| formula | case | method | remark | result |
|---|---|---|---|---|
| Si4O5N2 on Si(001) | Si dangling bond (backed by three Si, a centre of the Pb family) near the interface, 0.9 Å into the Si from interface 1, total charge 0, reaction: Si• + H2 → Si-H + H | r2SCAN+rVV10 | one path at one site in one model; the released atom ends up bonded, not free; the reactants have a lower arrangement; the same calculation in HSE06 missed its lab check | forward energy barrier 0.15 eV; reaction energy ΔE_r (E_FS − E_IS) -0.14 eV |
| N dangling bond (backed by two Si) near the interface of nitrided SiO2 on Si0.75Ge0.25(110) strained to Si | 0.3 Å into the amorphous SiO2 from interface 2, total charge 0, reaction: N-H → bare N + H in a nearby bond | RPBE | one path at one site in one model; the bonds that change differ from those named; not checked against measurements | forward energy barrier 2.91 eV; activation energy of the reverse reaction 2.31 eV; reaction energy ΔE_r (E_FS − E_IS) 0.60 eV |
| SiO2 on Si(001) (model 2) | Si dangling bond (backed by three Si, a model of the Pb1 centre) near the interface, 1.1 Å into the Si from interface 2, total charge 0, reaction: Si-H → H in one of that atom's back bonds | hybrid DFT (HSE06) | one path at one site in one model; the bonds that change differ from those named; an end point may not be fully relaxed; more than one step, with one saddle converged; this method missed its lab check | forward energy barrier 1.92 eV; activation energy of the reverse reaction 0.46 eV |
| regular In–O bond near the amorphous Al2O3/bixbyite In2O3(001) heterojunction | 0.6 Å into the bixbyite In2O3 from interface 2, total charge 0, reaction: In-O + H2 → In-H + H-O | hybrid DFT (HSE06) | one path at one site in one model; not checked against measurements | forward energy barrier 1.31 eV; activation energy of the reverse reaction 0.08 eV; reaction energy ΔE_r (E_FS − E_IS) 1.23 eV |
| a Si dangling bond (backed by three N) near the interface of Si3N4 on the polar faces of Al0.25Ga0.75N | 5.1 Å into the amorphous Si3N4 from interface 2, the N face, (000-1), of Al0.25Ga0.75N against Si3N4, total charge 0, reaction: Si-H + H′2 → Si-H′ + HH′ | HISS | one path at one site in one model; not checked against measurements | forward energy barrier 2.53 eV |
| As_2O≡Ga• centre near the interface of Al2O3 on cation-terminated In0.5Ga0.5As(001) | 0.5 Å into the In0.5Ga0.5As from interface 1, the upper cation-terminated (001) face of In0.5Ga0.5As against Al2O3, total charge +1, reaction: Ga-H + H on an anion → bare Ga + H2 | DFT (r2SCAN) | one path at one site in one model; not checked against measurements | forward energy barrier 0.65 eV; activation energy of the reverse reaction 0.21 eV; reaction energy ΔE_r (E_FS − E_IS) 0.44 eV |
| N DB with three Ga back bonds near the Al2O3/(0001) Al0.25Ga0.75N interface | 1.0 Å into the Al0.25Ga0.75N from interface 2, the N face, (000-1), of Al0.25Ga0.75N against Al2O3, total charge 0, reaction: N-H + H′2 → N-H′ + HH′ | hybrid DFT (HSE06) | one path at one site in one model; more than one step, with one saddle converged; not checked against measurements | forward energy barrier 1.98 eV; activation energy of the reverse reaction 1.98 eV |
| normal O site near the interface of an amorphous Al2O3 film on amorphous In3GaZn2O8 | 0.4 Å into the amorphous Al2O3 from interface 1, total charge +1, reaction: O-H → H on another O, sought towards the channel's middle | HISS | one path at one site in one model; may include a change elsewhere in the stack; not checked against measurements | forward energy barrier 0.05 eV; activation energy of the reverse reaction 1.13 eV; reaction energy ΔE_r (E_FS − E_IS) -1.08 eV |